HISS predicts that NiPtSi2 (space group Pmc21) (on the lattice of IrPtSi2) has a density of states N(E) averaged over approximately EF ± 0.2 eV of 0.191 states/eV per atom.

PET-OMat-S (machine-learned potential) predicts that Ir1 Mn1 Ni1 Ti1 (space group P4_2/mmc, tetragonal) (remark: without LO-TO splitting) has a highest-frequency Γ mode without LO–TO splitting of 275 cm⁻¹.

TASK gives CH2ClI (space group Pna2_1, orthorhombic) (under an applied pressure of 4 GPa) a computed minimum direct energy gap of 3.743 eV.

r2SCAN predicts that Hf3 Ir6 Sc1 Y2 (space group Immm, orthorhombic) has a heat of formation of -0.93 eV/atom.

MACE-MPA-0 (machine-learned potential) gives Ge5 Pb2 Se1 Te6 (space group R3m, rhombohedral) a heat of formation of -0.20 eV/atom.

LDA gives F (space group Fmmm) an electron band mass of 0.96 m_0.

r2SCAN gives LuScCu2O2Se2 (space group P4mm) (at 5 GPa) an average volume per atom of 14.6 Å³/atom.

r²SCAN+D4+SOC predicts that C4H9NO4Se (space group Pc, monoclinic) (biaxially strained by +1.6% in the (001) plane, cell otherwise fixed) has a computed band gap of 4.19 eV.